First-principles data

A (101̄0)-oriented surface of hexagonal MgS [P6₃mc] (3.5 Å thin film) was studied in RPBE, where its E_vac − E_VBM equals 5.8 eV.

Within PBEsol, a (101̄0)-oriented surface of wurtzite ZnTe [P6₃mc] (11.1 Å thin film) is found to have an E_vac − E_VBM of 5.2 eV. When ZnTe (cubic) is measured, the ionisation energy is 5.76 eV (298 K, photoelectric threshold).

A (010)-oriented surface of monoclinic NaLiAl₂O₄ [C2/m] (4.3 Å thin film) was studied in PBEsol, where its E_vac − E_VBM equals 5.0 eV.

Within SCAN, a (101) film of LiMgN (about 12 Å thick) is found to have an E_vac − E_VBM of 3.3 eV.

Within PBE, a (100)-oriented surface of monoclinic Sn₂Ge₃ [C2/m] (hydrogen-terminated film, 6.2 Å thick) is found to have an E_vac − E_VBM of 4.8 eV.

A (110)-oriented surface of tetragonal SnS₂ [I4̄2d] (7.8 Å thin film) was studied in HSE06@PBE, where its E_vac − E_VBM equals 7.3 eV. Measurements on SnS2 (P-3m1) find an ionisation energy of 6.44 eV (single crystal, 300 K, slight surface contamination, possible band bending, XPS).

A sheet of Sb₄SeSTe₄ was studied in rSCAN (remark: doubtful), where its E_vac − E_VBM equals 5.7 eV.

Within HSE06@PBE, the (001) surface of Al4GeO8 [C2/m] (15.1 Å film) is found to have an E_vac − E_VBM of 7.9 eV.

The (110) surface of WSnS2Te2 [Imm2] (5.4 Å film) was studied in PBEsol, where its E_vac − E_VBM equals 5.2 eV.

Within PBEsol, a (100)-oriented surface of tetragonal CdZn₂Te₃ [I4̄m2] (11.0 Å thin film) is found to have an E_vac − E_VBM of 5.1 eV.

Within PBEsol+D3, a (100)-oriented surface of beta-InGaO₃ (19.1 Å thin film) is found to have an E_vac − E_VBM of 6.8 eV.

Within PBE, the (110) surface of BN [F-43m] (11.5 Å film) is found to have an E_vac − E_VBM of 6.7 eV.